{"compound": "Ba2YInSe5", "space_group": "Cmc2_1", "method": "DFT-r2SCAN", "remark": "signs depend on the cell's orientation", "d31 coefficient for second-harmonic generation [pm/V]": -21.0, "d32 coefficient for second-harmonic generation [pm/V]": 4.18, "d33 coefficient for second-harmonic generation [pm/V]": 2.53}
{"compound": "MgGaAlTe4", "space_group": "I-4", "method": "DFT-r2SCAN", "remark": "signs depend on the cell's orientation", "d14 coefficient for second-harmonic generation [pm/V]": 50.9, "d31 coefficient for second-harmonic generation [pm/V]": -9.94}
{"compound": "La3ScO6", "space_group": "Cmc2_1", "method": "DFT-r2SCAN", "remark": "signs depend on the cell's orientation", "d33 coefficient for second-harmonic generation [pm/V]": -4.99, "d31 coefficient for second-harmonic generation [pm/V]": 2.72, "d32 coefficient for second-harmonic generation [pm/V]": 2.46}
{"compound": "lanthanum(III) formate (La(HCO2)3)", "space_group": "R3m", "method": "DFT-r2SCAN", "remark": "signs depend on the cell's orientation", "d22 coefficient for second-harmonic generation [pm/V]": 2.17, "d33 coefficient for second-harmonic generation [pm/V]": -0.77, "d31 coefficient for second-harmonic generation [pm/V]": -0.11}
{"compound": "Li2TaNbO6", "space_group": "R3", "method": "DFT-r2SCAN", "remark": "signs depend on the cell's orientation", "d33 coefficient for second-harmonic generation [pm/V]": -18.9, "d31 coefficient for second-harmonic generation [pm/V]": -4.41, "d11 coefficient for second-harmonic generation [pm/V]": 0.45, "d22 coefficient for second-harmonic generation [pm/V]": -0.04}
{"compound": "ZrSeS", "space_group": "P3m1", "method": "DFT-r2SCAN", "remark": "signs depend on the cell's orientation", "d22 coefficient for second-harmonic generation [pm/V]": 68.8, "d33 coefficient for second-harmonic generation [pm/V]": -19.3, "d31 coefficient for second-harmonic generation [pm/V]": 14.6}
{"compound": "SrB4S7", "space_group": "Pmn2_1", "method": "DFT-r2SCAN", "remark": "signs depend on the cell's orientation", "d33 coefficient for second-harmonic generation [pm/V]": -17.1, "d31 coefficient for second-harmonic generation [pm/V]": 7.15, "d32 coefficient for second-harmonic generation [pm/V]": 4.35}
{"compound": "Zr2(AsO4)2(SO4)", "space_group": "Cc", "method": "DFT-r2SCAN", "remark": "signs depend on the cell's orientation", "d11 coefficient for second-harmonic generation [pm/V]": -0.26, "d31 coefficient for second-harmonic generation [pm/V]": -0.24, "d13 coefficient for second-harmonic generation [pm/V]": -0.12, "d33 coefficient for second-harmonic generation [pm/V]": -0.12, "d32 coefficient for second-harmonic generation [pm/V]": 0.06, "d12 coefficient for second-harmonic generation [pm/V]": 0.05}
{"compound": "MgBeSi2P4", "space_group": "I-4", "method": "DFT-r2SCAN", "remark": "signs depend on the cell's orientation", "d14 coefficient for second-harmonic generation [pm/V]": -34.1, "d31 coefficient for second-harmonic generation [pm/V]": 6.35}
{"compound": "AlAsS4", "space_group": "I222", "method": "DFT-r2SCAN", "remark": "signs depend on the cell's orientation", "d14 coefficient for second-harmonic generation [pm/V]": 10.5}
{"compound": "Ag2BeGeSe4", "space_group": "I-4", "method": "DFT-r2SCAN", "remark": "signs depend on the cell's orientation", "d14 coefficient for second-harmonic generation [pm/V]": 66.1, "d31 coefficient for second-harmonic generation [pm/V]": 47.4}
{"compound": "La4Ge3S12", "space_group": "R3c", "method": "DFT-r2SCAN", "remark": "signs depend on the cell's orientation", "d22 coefficient for second-harmonic generation [pm/V]": -6.86, "d31 coefficient for second-harmonic generation [pm/V]": -3.85, "d33 coefficient for second-harmonic generation [pm/V]": 2.58}
{"compound": "ZnInGaSe3S", "space_group": "P1", "method": "DFT-r2SCAN", "remark": "signs depend on the cell's orientation", "d33 coefficient for second-harmonic generation [pm/V]": -1.43, "d23 coefficient for second-harmonic generation [pm/V]": 1.26, "d22 coefficient for second-harmonic generation [pm/V]": 0.53, "d16 coefficient for second-harmonic generation [pm/V]": 0.14}
{"compound": "defect chalcopyrite mercury selenogallate", "space_group": "I-4", "method": "DFT-r2SCAN", "remark": "signs depend on the cell's orientation", "d14 coefficient for second-harmonic generation [pm/V]": 52.4, "d31 coefficient for second-harmonic generation [pm/V]": -11.3}
{"compound": "BaHfSi3O9", "space_group": "P-6c2", "method": "DFT-r2SCAN", "remark": "signs depend on the cell's orientation", "d22 coefficient for second-harmonic generation [pm/V]": 0.43}
{"compound": "strontium titanium trioxide (SrTiO3)", "space_group": "P4mm", "method": "DFT-r2SCAN", "remark": "signs depend on the cell's orientation", "d33 coefficient for second-harmonic generation [pm/V]": 11.8, "d31 coefficient for second-harmonic generation [pm/V]": 4.01}
{"compound": "HgO", "space_group": "P3221", "method": "DFT-r2SCAN", "remark": "signs depend on the cell's orientation", "d11 coefficient for second-harmonic generation [pm/V]": -13.4}
{"compound": "Mg2CdZnO4", "space_group": "I-42m", "method": "DFT-r2SCAN", "remark": "signs depend on the cell's orientation", "d14 coefficient for second-harmonic generation [pm/V]": 5.48}
{"compound": "orthorhombic silicon monophosphide", "space_group": "Cmc2_1", "method": "DFT-r2SCAN", "remark": "signs depend on the cell's orientation", "d32 coefficient for second-harmonic generation [pm/V]": -3.45, "d31 coefficient for second-harmonic generation [pm/V]": -2.94, "d33 coefficient for second-harmonic generation [pm/V]": 0.14}
{"compound": "TbBS3", "space_group": "Pna21", "method": "DFT-r2SCAN", "remark": "signs depend on the cell's orientation", "d32 coefficient for second-harmonic generation [pm/V]": 17.4, "d33 coefficient for second-harmonic generation [pm/V]": -14.9, "d31 coefficient for second-harmonic generation [pm/V]": -4.77}
{"compound": "SrPbSiO4", "space_group": "P2_12_12_1", "method": "DFT-r2SCAN", "remark": "signs depend on the cell's orientation", "d14 coefficient for second-harmonic generation [pm/V]": -1.78}
{"compound": "Zr3GeO8", "space_group": "I-42m", "method": "DFT-r2SCAN", "remark": "signs depend on the cell's orientation", "d14 coefficient for second-harmonic generation [pm/V]": 3.84}
{"compound": "SrCaMgSbP", "space_group": "Cmc21", "method": "DFT-r2SCAN", "remark": "signs depend on the cell's orientation", "d33 coefficient for second-harmonic generation [pm/V]": -8.74, "d32 coefficient for second-harmonic generation [pm/V]": 8.15, "d31 coefficient for second-harmonic generation [pm/V]": -7.61}
{"compound": "Be2TeSe", "space_group": "I-42d", "method": "DFT-r2SCAN", "remark": "signs depend on the cell's orientation", "d14 coefficient for second-harmonic generation [pm/V]": -4.64}
{"compound": "barium platinate (BaPtO3)", "space_group": "P6_3mc", "method": "DFT-r2SCAN", "remark": "signs depend on the cell's orientation", "d33 coefficient for second-harmonic generation [pm/V]": -3.53, "d31 coefficient for second-harmonic generation [pm/V]": -1.50}
{"compound": "C5H6BiCl4N", "space_group": "Cc", "method": "DFT-r2SCAN", "remark": "signs depend on the cell's orientation", "d33 coefficient for second-harmonic generation [pm/V]": 1.17, "d32 coefficient for second-harmonic generation [pm/V]": -0.98, "d13 coefficient for second-harmonic generation [pm/V]": 0.53, "d12 coefficient for second-harmonic generation [pm/V]": 0.22, "d31 coefficient for second-harmonic generation [pm/V]": 0.07, "d11 coefficient for second-harmonic generation [pm/V]": 0.02}
{"compound": "NbSb3(PO4)6", "space_group": "R3", "method": "DFT-r2SCAN", "remark": "signs depend on the cell's orientation", "d33 coefficient for second-harmonic generation [pm/V]": -1.62, "d31 coefficient for second-harmonic generation [pm/V]": 0.71, "d22 coefficient for second-harmonic generation [pm/V]": 0.56, "d11 coefficient for second-harmonic generation [pm/V]": -0.10}
{"compound": "GaAl2Sb3", "space_group": "Cc", "method": "DFT-r2SCAN", "remark": "signs depend on the cell's orientation", "d33 coefficient for second-harmonic generation [pm/V]": 128, "d11 coefficient for second-harmonic generation [pm/V]": -88.0, "d12 coefficient for second-harmonic generation [pm/V]": 87.7, "d31 coefficient for second-harmonic generation [pm/V]": -62.6, "d32 coefficient for second-harmonic generation [pm/V]": -62.2, "d13 coefficient for second-harmonic generation [pm/V]": 0.23}
{"compound": "YAlSe3", "space_group": "Pm", "method": "DFT-r2SCAN", "remark": "signs depend on the cell's orientation", "d33 coefficient for second-harmonic generation [pm/V]": 6.87, "d32 coefficient for second-harmonic generation [pm/V]": 3.54, "d31 coefficient for second-harmonic generation [pm/V]": -3.17, "d13 coefficient for second-harmonic generation [pm/V]": -2.58, "d11 coefficient for second-harmonic generation [pm/V]": 0.79, "d12 coefficient for second-harmonic generation [pm/V]": 0.20}
{"compound": "BaGeSe2", "space_group": "Pmc21", "method": "DFT-r2SCAN", "remark": "signs depend on the cell's orientation", "d31 coefficient for second-harmonic generation [pm/V]": -46.0, "d32 coefficient for second-harmonic generation [pm/V]": -5.16, "d33 coefficient for second-harmonic generation [pm/V]": 1.61}
{"compound": "Zn2GeSe4", "space_group": "I-42m", "method": "DFT-r2SCAN", "remark": "signs depend on the cell's orientation", "d14 coefficient for second-harmonic generation [pm/V]": -42.3}
{"compound": "Ge2P2S6", "space_group": "Pc", "method": "DFT-r2SCAN", "remark": "signs depend on the cell's orientation", "d11 coefficient for second-harmonic generation [pm/V]": 18.2, "d12 coefficient for second-harmonic generation [pm/V]": 8.62, "d33 coefficient for second-harmonic generation [pm/V]": 8.55, "d13 coefficient for second-harmonic generation [pm/V]": 5.10, "d31 coefficient for second-harmonic generation [pm/V]": 3.82, "d32 coefficient for second-harmonic generation [pm/V]": 2.75}